Simulation summary

formula & space group & case & theory & remark & result \\
\hline
TMS-functionalized α-cristobalite SiO2(101) with 2.4 O-TMS and 2.4 OH per nm² & - & C atom (in CH2O2; bonded to H and 2 O, and to C of the surface) of reacted HCOOH (turned into C2H5O2 (with CH3 from the slab, on Si)), areal coverage of 0.61 per square nanometer & r2SCAN on r2SCAN+rVV10 geometries & one of several forms of this termination; other products may be lower & Bader charge of C (ground state) 1.04 e; Bader charge of C (with the core hole, counting its charge) -0.05 e; adsorbate's gain of Bader electrons with the core hole (which overstates the charge transfer) 0.64 \\
o-hafnium oxide & Pca21 & C_O–V_O complex, charge -1, spin 1/2, on the O site with 3 Hf at a mean 2.10 Å and the O site with 4 Hf at a mean 2.18 Å, about C1 symmetry, nucleus: O with 3 Hf at 2.03 to 2.15 Å, 3.24 Å from the atom with the most spin & DD-PBE0 on HSE06 geometries & this charge is never the stable one; the electron may be partly the host's own & isotropic ¹⁷O hyperfine coupling a -15.3 MHz; axial ¹⁷O hyperfine coupling b (A∥ = a + 2b) -3.59 MHz; quadrupole coupling eQVzz/h of ¹⁷O 1.47 MHz; net spin on the atom (in its Voronoi cell) 0.048 electrons \\
HfZrO4 (HZO) & Pc & La_Hf–H_i complex, polar orthorhombic phase, Hf and Zr in alternate (001) planes, charge 0, C1 symmetry, local vibrational mode: the 2nd highest of 2, a bend or wag of H across its bond to O & PBEsol at r2SCAN's lattice & - & harmonic wavenumber 921 cm-1 \\
Co (cobalt) & P63/mmc & isolated [2-1-10] wire in vacuum, 0.98 nm in diameter,, 18 atoms per unit cell & r2SCAN on rescaled PBEsol geometries & this method missed its lab check on elements' work functions & work function 4.47 eV \\
HfBr4 on H-terminated Si0.5Ge0.5(100)-(2×1), with one H per dimer atom & - & undissociated, 0.82 molecules/nm² & r2SCAN+rVV10 & one random arrangement of the alloy & shortest bond from adsorbate Hf to surface H 2.27 Å; largest change in Br-Hf bond length on adsorption 0.025 Å \\
amorphous In-Zn-O with In:Zn = 2:1 & - & Zn atom (bonded to 4 O; 3.94 Å from the defect) at an O vacancy holding one H (charge -1; as H on metal; the missing O was bonded to 3 In and 1 Zn; nearest metals Zn at 1.8 Å, In at 1.8 Å, In at 2.2 Å, Zn at 2.9 Å and In at 3.2 Å) & DFT-r2SCAN & such values missed their lab check; a learned potential made the glass; it may ionize in a larger cell; metals trap two of the electrons, and in HSE06 such forms are almost never as stable as charge +1 & quadrupole coupling C_Q of ⁶⁷Zn -15.3 MHz; field-gradient asymmetry η 0.55 \\
cubic Laves phase Al2La & Fd-3m & r2SCAN structure & LAK & - & product ρλ of resistivity and mean free path (constant mean free path) 16.8 ×10⁻¹⁶ Ω m² \\
anatase TiO2 with 2 Al for Ti and 1 O vacancy in 8 formula units & - & lowest arrangement found, (001) film at -2% biaxial strain, space group P1, the ideal anatase cell's axes a ≤ b & DFT (LDA) & not checked against measurements; the anatase cell is partly reconstructed; functionals give different forms of the anatase cell; an anion lies between two sites, so this means little; includes local shifts around the defects & mean polar displacement of Ti along a 0.006 Å; mean polar displacement of Ti along b 0.038 Å; mean polar displacement of Ti along c 0.069 Å; ionic polarization from formal charges 18.5 μC/cm² \\
first intermediate (IM1) of the aqueous Ga(OH)2(H2O)-AsH2 + H3PO4 reaction (Ga–As cleavage, GaAs cluster model) & - & 4 further explicit waters, etchant at 1 mol/L, a path on which the metal first binds the new group; at this point: with the bond whole and a new group other than water on the metal & B3LYP-D4/C-PCM & - & Ga-As distance (bond to the leaving group) 2.418 Å \\
gas-phase bond fission of CrCl3 yielding CrCl2 + Cl & - & - & ωB97M-V//ωB97X-D3(BJ) & not checked against measurements & bond dissociation energy at 0 K 2.83 eV \\
aqueous cleavage of the Si-H bond of Si(SiH3)(PH2)(OH)-H (a cluster model of silicon with phosphorus) by HF2⁻ & - & 3 extra explicit H2O, [etchant] = 1 M, associative pathway & PBE0-D3(BJ)/SMD//B3LYP-D4 & this method missed its lab check & Gibbs energy of the reactant complex relative to the separated reactants (25 °C) 20.0 kJ/mol; Gibbs energy of the first transition state relative to the separated reactants (Si-F forms, 25 °C) 56.3 kJ/mol; Gibbs energy of the intermediate relative to the separated reactants (adduct, 25 °C) 40.9 kJ/mol; Gibbs energy of the second transition state relative to the separated reactants (Si-H breaks and H transfer, 25 °C) 53.8 kJ/mol; Gibbs energy of the product complex relative to the separated reactants (25 °C) -62.6 kJ/mol \\
gas-phase oxidative-addition TS for Co(CO)3 + N2H4 → Co(NH2)2(CO)3 & - & reaction path with spin multiplicity 2 & ωB97X-D3(BJ) & - & magnitude of the imaginary frequency 2144 cm-1; total Hirshfeld charge on the first reactant's atoms -0.14 e; net spin population on the first reactant's atoms 0.52 \\